Calculated properties

| formula | method | remark | result |
|---|---|---|---|
| cyclo[C(CH<sub>2</sub>CH<sub>3</sub>)(O)CHCHCHCH]* → cyclo[C(CH<sub>2</sub>CH<sub>3</sub>)(O)CHCCHCH]* + H* on Rh(211) | rev-vdW-DF2 | this method missed its lab check | activation barrier from the adsorbed reactant 0.83 eV |
| CHNH<sub>2</sub>* → NH<sub>2</sub>* + CH* on Si-terminated TaSi<sub>2</sub>(10-12) | RPBE//rev-vdW-DF2 | the surface itself rearranges | activation barrier from the adsorbed reactant 0.87 eV |
| Ti(CH<sub>3</sub>CH(CH<sub>2</sub>)CH<sub>3</sub>)F<sub>3</sub>* → Ti(CH<sub>3</sub>C(CH<sub>2</sub>)CH<sub>3</sub>)F<sub>3</sub>* + H* on the Al-terminated Al<sub>3</sub>Ti(110) surface | RPBE//rev-vdW-DF2 | the barrier may be too low, as DFT didn't follow the whole path; the top lies below the separated reactants or products | activation barrier from the adsorbed reactant 0.53 eV |
| the reaction CH2NH2* → CH2NH* + H* on Ru/Si-terminated CsCl-type RuSi(110) | optB88-vdW//rev-vdW-DF2 | the same calculation in rev-vdW-DF2 missed its lab check | activation barrier from the adsorbed reactant 1.26 eV |
| transformation of surface-bound Ta(NH<sub>3</sub>)F into surface-bound Ta(NH<sub>2</sub>)(HF) on the nitrogen-terminated (10-11) face of epsilon-TaN | rev-vdW-DF2 | this method missed its lab check | activation barrier from the adsorbed reactant 2.08 eV |
| *BH<sub>2</sub>OH → *BHOH + *H over Mo(110) | rev-vdW-DF2 | this method missed its lab check | activation barrier from the adsorbed reactant 0.32 eV; energy of the transition state relative to the gas-phase reactant -1.86 eV |
| surface reaction Ir(C<sub>2</sub>H<sub>4</sub>)(CO)<sub>3</sub>_ads → Ir(CO)<sub>3</sub>_ads + C<sub>2</sub>H<sub>4</sub>_ads at the Al/Ir-terminated (110) surface of IrAl | rev-vdW-DF2 | this method missed its lab check; the barrier may be too low, as DFT didn't follow the whole path; the barrier may be far too high, as the path may not begin at the reactant's lowest pose | activation barrier from the adsorbed reactant 0.76 eV |
| Mo(NH)Br* → MoBr* + NH* on the Mo/N-terminated β-Mo<sub>2</sub>N(001) surface | RPBE//rev-vdW-DF2 | the surface itself rearranges; a much lower path may exist | activation barrier from the adsorbed reactant 1.30 eV |
| elementary step SiBrI* + * → SiBr* + I* on NbSi<sub>2</sub>(10-12) with Si termination | optB88-vdW//rev-vdW-DF2 | the same calculation in rev-vdW-DF2 missed its lab check; the saddle has no imaginary mode on a rigid slab; the surface itself rearranges; the top lies below the separated reactants or products | activation barrier from the adsorbed reactant -0.05 eV |
| *SiF₂I₂ → *SiFI₂ + *F on Mo₃Si(110) (Si-terminated) | RPBE//rev-vdW-DF2 | - | activation barrier from the adsorbed reactant 1.40 eV; energy of the transition state relative to the gas-phase reactant 0.89 eV |
| *SiH<sub>2</sub>Br → *SiHBr + *H over W(110) | rev-vdW-DF2 | this method missed its lab check | activation barrier from the adsorbed reactant 0.03 eV |
| Ru(CH<sub>3</sub>C(O)CC(CH<sub>3</sub>)O)* → Ru* + CH<sub>3</sub>C(O)CC(CH<sub>3</sub>)O* on the Al-terminated RuAl(100) surface | r²SCAN+rVV10//rev-vdW-DF2 | the same calculation in rev-vdW-DF2 missed its lab check | activation barrier from the adsorbed reactant 0.85 eV |